{"formula": "GePbC", "sg": "P-3m1", "case": "(11-20) surface, 5.8 Å film", "xc": "PET-MAD-S 1.6 (machine-learned potential)", "surface formation energy [J/m2]": 0.96}
{"formula": "CoAgCu", "sg": "C2/m, No. 12", "case": "(001) face, film thickness 13.5 Å", "xc": "PBEsol", "surface formation energy [J/m2]": 1.33}
{"formula": "Pb3S2Se", "sg": "P21/m, No. 11", "case": "(010) face, film thickness 12.0 Å", "xc": "WC", "remark": "doubtful: it includes the strain energy of another functional's geometry", "surface formation energy [J/m2]": 0.28}
{"formula": "Sr2GaSbP", "sg": "P21/m, No. 11", "case": "(010) face, film thickness 6.6 Å", "xc": "LDA", "remark": "doubtful: it includes the strain energy of another functional's geometry", "surface formation energy [J/m2]": 0.76}
{"formula": "AlSnS2", "sg": "I4/mcm, No. 140", "case": "(100) face, film thickness 15.6 Å", "xc": "PET-OMat-S (machine-learned potential)", "surface formation energy [J/m2]": 0.07}
{"formula": "Nb2Co2In", "sg": "P4/mbm, No. 127", "case": "(100) face, film thickness 14.0 Å", "xc": "MS0", "remark": "doubtful: it includes the strain energy of another functional's geometry", "surface formation energy [J/m2]": 2.31}
{"formula": "ordered Zr0.5Ti0.5O2", "sg": "P2/c, No. 13", "case": "(010) face, film thickness 10.2 Å", "xc": "LAK", "remark": "doubtful: it includes the strain energy of another functional's geometry", "surface formation energy [J/m2]": 0.67}
{"formula": "ordered Zr0.25Ti0.75N", "sg": "I4/mmm, No. 139", "case": "(100) face, film thickness 4.3 Å", "xc": "r2SCAN+rVV10", "surface formation energy [J/m2]": 1.73}
{"formula": "Zn3S2Se", "sg": "Cmc21", "case": "(110) surface, 7.6 Å film", "xc": "MACE-MPA-0 (machine-learned potential)", "surface formation energy [J/m2]": 0.34}
{"formula": "Ta3W3Mo", "sg": "R3m, No. 160", "case": "(11-20) face, film thickness 9.0 Å", "xc": "EAM (force field)", "surface formation energy [J/m2]": 2.29}
{"formula": "Ta2W3", "sg": "R-3m", "case": "(10-11) surface, 15.0 Å film", "xc": "r2SCAN", "surface formation energy [J/m2]": 3.71}
{"formula": "BaSr2CrF8", "sg": "P-1, No. 2", "case": "(110) face, film thickness 7.1 Å", "xc": "r2SCAN", "surface formation energy [J/m2]": 0.36}
{"formula": "V2Mo", "sg": "I4/mmm, No. 139", "case": "(110) face, film thickness 12.8 Å", "xc": "PBEsol", "surface formation energy [J/m2]": 2.83}
{"formula": "RuZn3", "sg": "I4/mmm, No. 139", "case": "(100) face, film thickness 3.7 Å", "xc": "r2SCAN", "surface formation energy [J/m2]": 1.64}
{"formula": "ordered Mg0.25Cd0.75Se0.75Te0.25", "sg": "P3m1, No. 156", "case": "(11-20) face, film thickness 6.5 Å", "xc": "HSE06", "surface formation energy [J/m2]": 0.30}
{"formula": "HfZr2Co3", "sg": "P-3m1, No. 164", "case": "(10-10) face, film thickness 7.7 Å", "xc": "SevenNet-l3i5 (machine-learned potential)", "surface formation energy [J/m2]": 1.42}
{"formula": "Ca4SnP", "sg": "P4/mmm, No. 123", "case": "(101) face, film thickness 16.4 Å", "xc": "HSE06", "remark": "doubtful: it includes the strain energy of another functional's geometry", "surface formation energy [J/m2]": 0.49}
{"formula": "Mn6Ge2P", "sg": "P-62m", "case": "(10-10) surface, 5.5 Å film", "xc": "r2SCAN+rVV10", "remark": "doubtful: it includes the strain energy of another functional's geometry", "surface formation energy [J/m2]": 1.96}
{"formula": "Rh2NiAl", "sg": "Fm-3m, No. 225", "case": "(110) face, film thickness 8.3 Å", "xc": "HSE06", "remark": "doubtful: it includes the strain energy of another functional's geometry", "surface formation energy [J/m2]": 1.84}
{"formula": "Ba8ZnGa2", "sg": "C2/m", "case": "(110) surface, 11.0 Å film", "xc": "r2SCAN", "surface formation energy [J/m2]": 0.44}
{"formula": "Rh2Cu5", "sg": "C2/c, No. 15", "case": "(110) face, film thickness 8.3 Å", "xc": "r2SCAN", "surface formation energy [J/m2]": 2.04}
{"formula": "Rb4SeTe", "sg": "R-3m", "case": "(11-20) surface, 8.7 Å film", "xc": "PBEsol", "surface formation energy [J/m2]": 0.21}
{"formula": "RuGeSi", "sg": "P4/nmm", "case": "(100) surface, 10.2 Å film", "xc": "HISS+SOC", "remark": "doubtful: it includes the strain energy of another functional's geometry", "surface formation energy [J/m2]": 1.47}
{"formula": "MnFe3Ni", "sg": "I4mm, No. 107", "case": "(100) face, film thickness 9.7 Å", "xc": "PBEsol", "surface formation energy [J/m2]": 2.77}